First-principles data

Q: What does r2SCAN+rVV10 give for YSbAs2 (Pm, #6)?
A: The partial DOS of Y 4d states at E_F per eV and Y atom is 0.084, the partial DOS of Sb 5s states at E_F per eV and Sb atom is 0.011, the partial DOS of Sb 5p states at E_F per eV and Sb atom is 0.016, the partial DOS of As 4s states at E_F per eV and As atom is 0.001 and the partial DOS of As 4p states at E_F per eV and As atom is 0.021.

Q: What does DFT-r2SCAN give for Ca5Cu2In (I4/mcm)?
A: The partial DOS of Ca 3d states at E_F per eV and Ca atom is 0.41, the partial DOS of Cu 3d states at E_F per eV and Cu atom is 0.044, the partial DOS of In 5s states at E_F per eV and In atom is 0.018 and the partial DOS of In 5p states at E_F per eV and In atom is 0.77.

Q: What does DFT-r2SCAN give for Sc8TiGa2 (C2/m)?
A: The partial DOS of Sc 3d states at E_F per eV and Sc atom is 0.81, the partial DOS of Ti 3d states at E_F per eV and Ti atom is 1.04, the partial DOS of Ga 4s states at E_F per eV and Ga atom is 0.012 and the partial DOS of Ga 4p states at E_F per eV and Ga atom is 0.34.

Task: estimate the DFT-r2SCAN result for AgZr3S6 (R-3, #148).
Answer: partial DOS of Ag 4d states at E_F per eV and Ag atom 0.048, partial DOS of Zr 4d states at E_F per eV and Zr atom 0.76 and partial DOS of S 3p states at E_F per eV and S atom 0.10

Task: estimate the DFT-r2SCAN result for VCrC2 (R-3m, #166).
Answer: partial DOS of V 3d states at E_F per eV and V atom 0.57, partial DOS of Cr 3d states at E_F per eV and Cr atom 0.42 and partial DOS of C 2p states at E_F per eV and C atom 0.10

Task: estimate the DFT-r2SCAN result for SrNiSn (P4/nmm, #129).
Answer: partial DOS of Sr 4d states at E_F per eV and Sr atom 0.69, partial DOS of Ni 3d states at E_F per eV and Ni atom 0.94, partial DOS of Sn 5s states at E_F per eV and Sn atom 0.028 and partial DOS of Sn 5p states at E_F per eV and Sn atom 0.67

Q: What does DFT-r2SCAN give for ordered Hf0.5Zr0.5P (P-3m1, #164)?
A: The partial DOS of Hf 5d states at E_F per eV and Hf atom is 0.47, the partial DOS of Zr 4d states at E_F per eV and Zr atom is 0.52 and the partial DOS of P 3p states at E_F per eV and P atom is 0.049.

Task: estimate the DFT-r2SCAN result for Ti2MnCoRh2Ga2 (P-4m2, #115).
Answer: partial DOS of Ti 3d states at E_F per eV and Ti atom 0.47, partial DOS of Mn 3d states at E_F per eV and Mn atom 0.74, partial DOS of Co 3d states at E_F per eV and Co atom 0.13, partial DOS of Rh 4d states at E_F per eV and Rh atom 0.23, partial DOS of Ga 4s states at E_F per eV and Ga atom 0.015 and partial DOS of Ga 4p states at E_F per eV and Ga atom 0.14